{"formula": "Mg₂CoBiO₆", "sg": "Cmcm, No. 63", "xc": "PBE+U", "largest atomic spin magnetic moment [μB]": 2.390}
{"formula": "LaFe₂BSi", "sg": "Cmcm, No. 63", "xc": "DFT-PBE", "largest atomic spin magnetic moment [μB]": 1.260}
{"formula": "lithium ferrophosphate", "sg": "Pnma, No. 62", "case": "+1% (001) biaxial strain, out-of-plane dimension fixed", "experiment": "unstrained LiFePO4 (olivine, Pnma): ordered moment 3.8 μB (for Fe, neutron diffraction)", "xc": "LAK", "largest atomic spin magnetic moment [μB]": 3.681}
{"formula": "SbFeO₂F₂", "sg": "C2/c, No. 15", "case": "+2% biaxial strain parallel to (100)", "xc": "BLYP+U", "largest atomic spin magnetic moment [μB]": 4.384}
{"formula": "Cs₄Fe₃NiF₁₂", "sg": "Im3̄m, No. 229", "xc": "DFT (r2SCAN)", "largest atomic spin magnetic moment [μB]": 3.710}
{"formula": "neodymium oxide bromide", "sg": "Cmme, No. 67", "case": "under uniaxial strain of +0.75% in the [100] direction", "xc": "PBE0", "largest atomic spin magnetic moment [μB]": 2.837}
{"formula": "Mn2SSe", "sg": "C222", "xc": "DFT-PBE", "largest atomic spin magnetic moment [μB]": 4.051}
{"formula": "CsBe₃CoF₉", "sg": "P6̄c2, No. 188", "xc": "DFT (r2SCAN)", "largest atomic spin magnetic moment [μB]": 2.790}